{"formula": "ZnGaON", "sg": "Pmc21", "xc": "AFQMC on cohesion (against r2SCAN)", "change in cohesive energy on going from DFT to auxiliary-field QMC [eV per atom]": 0.05}